At the revTPSS level, MgCd$_2$ZnO$_4$ (magnesium cadmium zinc oxide) (space group Pm, no. 6) (biaxial ε$_∥$ = +1.6%, (100) plane) shows an electron effective mass of 0.14 m0.
At the PBEsol level, BaAlGeH (space group P3m1) shows an electron effective mass of 0.25 m0.
According to PBEsol, Ca$_2$ZrTiO$_6$ (calcium zirconium titanium oxide) (space group I4/m, no. 87) (fixed Sr$_2$ZrTiO$_6$ cell) (remark: doubtful) has an electron effective mass of 0.91 m0.
According to PBEsol, Pb$_2$Hg$_3$S$_5$ (lead mercury sulfide) (space group I-4m2, no. 119) has an electron effective mass of 0.36 m0.
At the r2SCAN level, Ca$_2$H$_3$NO$_6$ (space group P-62m, no. 189) shows an electron effective mass of 1.97 m0.
At the RPBE level, ZnS (zinc sulfide) (space group P3m1, no. 156) (under uniaxial strain of -2.4% in the [0001] direction) shows an electron effective mass of 0.20 m0. Experimentally, unstrained ZnS (phase not stated) has an electron mass of 0.27 m_e (300 K, zincblende and wurtzite not distinguished).
At the PBE+D3(BJ) level, K$_2$PbBr$_6$ (potassium lead bromide) (space group P4/mnc, no. 128) shows an electron effective mass of 0.38 m0.
At the r2SCAN level, CdZnGe$_2$O$_6$ (space group R3, no. 146) shows an electron effective mass of 0.24 m0.